Computed values

gaseous VBr3 / r2SCAN-D4//PBE0-D3(BJ) (remark: the program warned about an electronic state) / spin-state splitting EBS-singlet − E_triplet 35.6 kJ mol⁻¹